amorphous InGaZnO₄ generated with a cooling rate of 3 K/ps, Zn atom (neighbours O at 1.93, 1.98 and 1.99 Å; nearest metal Ga at 2.99 Å; 2.12 Å from the defect) at an O vacancy (charge +1; the missing O was bonded to 1 In, 1 Ga and 2 Zn; nearest metals Ga at 1.8 Å, Zn at 2.1 Å, Zn at 2.5 Å, In at 2.6 Å and Ga at 3.5 Å)
functional: r2SCAN
remark: a learned potential made the glass; it may ionize in a larger cell; this form is never the stable one in HSE06
s-channel spin population in the atom's projector augmented-wave sphere: 0.037 electrons
on-site p spin magnetisation within the PAW radius: 0.037 electrons
n_d↑ − n_d↓ in the atom's PAW sphere: 0.008 electrons

non-crystalline Ga-Zn oxide of metal composition Ga:Zn = 2:1, H atom (neighbours Ga at 1.63 Å (which has 3 O), Ga at 1.84 Å (3 O); nearest O at 2.65 and 2.76 Å) at an O vacancy holding one H (charge 0; as H on metal; the missing O was bonded to 3 Ga; nearest metals Ga at 1.6 Å, Ga at 1.9 Å, Ga at 2.1 Å, Ga at 3.6 Å and Ga at 3.6 Å)
functional: HSE06 on r²SCAN geometries
remark: a learned potential made the glass; this form is never the stable one in HSE06
s-channel spin population in the atom's projector augmented-wave sphere: 0.029 electrons

Ga₂O₃ with an amorphous structure, Ga atom (neighbours O at 1.84, 1.85, 1.86 and 1.87 Å; nearest metal Ga at 2.93 Å; 2.75 Å from the defect) at interstitial H (charge 0; as H on metal; nearest metals Ga at 1.8 Å, Ga at 2.3 Å, Ga at 2.7 Å, Ga at 3.0 Å and Ga at 3.0 Å)
functional: r2SCAN
remark: a learned potential made the glass; this form is never the stable one in HSE06
s-channel spin population in the atom's projector augmented-wave sphere: -0.003 electrons
on-site p spin magnetisation within the PAW radius: -0.004 electrons
n_d↑ − n_d↓ in the atom's PAW sphere: 0.002 electrons

non-crystalline In–Ga–Zn oxide with [In]:[Ga]:[Zn] = 1:3:6, Zn atom (neighbours O at 1.94, 1.97, 1.97 and 2.15 Å; nearest metal Ga at 2.73 Å; 2.83 Å from the defect) at an O vacancy (charge +1; the missing O was bonded to 1 In, 1 Ga and 2 Zn; nearest metals Zn at 1.8 Å, Zn at 1.9 Å, Ga at 2.3 Å, In at 2.5 Å and Zn at 2.8 Å)
functional: r2SCAN
remark: a learned potential made the glass; this form is never the stable one in HSE06
s-channel spin population in the atom's projector augmented-wave sphere: -0.001 electrons
on-site p spin magnetisation within the PAW radius: 0.001 electrons
n_d↑ − n_d↓ in the atom's PAW sphere: 0.007 electrons

amorphous Ga-Zn oxide (Ga:Zn = 1:1), O atom (neighbours Zn at 1.92 Å (which has 4 O), Zn at 1.93 Å (5 O), Zn at 1.99 Å (4 O), Zn at 2.07 Å (4 O); 2.49 Å from the defect) at interstitial H (charge 0; as H on metal; nearest metals Zn at 1.7 Å, Zn at 2.4 Å, Ga at 2.6 Å, Zn at 2.9 Å and Ga at 3.0 Å)
functional: HSE06 on r²SCAN geometries
remark: a learned potential made the glass; this form is never the stable one in HSE06
s-channel spin population in the atom's projector augmented-wave sphere: 0.006 electrons
on-site p spin magnetisation within the PAW radius: 0.108 electrons

amorphous In-Ga-Zn oxide (In:Ga:Zn = 1:3:2), Zn atom (neighbours O at 1.93, 1.96 and 1.98 Å; nearest metal Ga at 2.91 Å; 2.03 Å from the defect) at an O vacancy (charge +1; the missing O was bonded to 2 Ga and 1 Zn; nearest metals Ga at 1.9 Å, Zn at 2.0 Å, Ga at 2.2 Å, Ga at 3.7 Å and Zn at 3.9 Å)
functional: LAK on r²SCAN geometries
remark: a learned potential made the glass; this form is never the stable one in HSE06
s-channel spin population in the atom's projector augmented-wave sphere: 0.024 electrons
on-site p spin magnetisation within the PAW radius: 0.030 electrons
n_d↑ − n_d↓ in the atom's PAW sphere: 0.007 electrons

amorphous In-Ga-Zn oxide (In:Ga:Zn = 1:2:1), In atom (neighbours O at 2.05, 2.09, 2.13, 2.19, 2.23 and 2.59 Å; nearest metal Ga at 2.79 Å; 4.06 Å from the defect) at interstitial H (charge 0; as H on metal; nearest metals Zn at 1.7 Å, Ga at 2.3 Å, Ga at 2.6 Å, Ga at 2.9 Å and Ga at 3.0 Å)
functional: r2SCAN
remark: a learned potential made the glass; this form is never the stable one in HSE06
s-channel spin population in the atom's projector augmented-wave sphere: -0.001 electrons
on-site p spin magnetisation within the PAW radius: 0.001 electrons
n_d↑ − n_d↓ in the atom's PAW sphere: 0.001 electrons

amorphous In-Ga-Zn oxide (In:Ga:Zn = 5:1:6), In atom (neighbours O at 2.01, 2.09, 2.12 and 2.18 Å; nearest metal Zn at 2.92 Å; 2.03 Å from the defect) at an O vacancy (charge +1; the missing O was bonded to 2 In, 1 Ga and 1 Zn; nearest metals Ga at 1.8 Å, In at 2.0 Å, Zn at 2.4 Å, In at 2.7 Å and In at 3.6 Å)
functional: LAK on r²SCAN geometries
remark: a learned potential made the glass; this form is never the stable one in HSE06
s-channel spin population in the atom's projector augmented-wave sphere: 0.022 electrons
on-site p spin magnetisation within the PAW radius: 0.029 electrons
n_d↑ − n_d↓ in the atom's PAW sphere: 0.017 electrons

amorphous Ga-Zn oxide (Ga:Zn = 5:1), Ga atom (neighbours O at 1.84, 1.86, 1.86 and 1.97 Å; nearest metal Ga at 2.85 Å; 4.83 Å from the defect) at an O vacancy (charge +1; the missing O was bonded to 3 Ga; nearest metals Ga at 1.8 Å, Ga at 2.1 Å, Ga at 2.6 Å, Ga at 3.1 Å and Ga at 3.1 Å)
functional: r2SCAN
remark: a learned potential made the glass; this form is never the stable one in HSE06
s-channel spin population in the atom's projector augmented-wave sphere: 0.001 electrons
on-site p spin magnetisation within the PAW radius: 0.001 electrons
n_d↑ − n_d↓ in the atom's PAW sphere: 0.001 electrons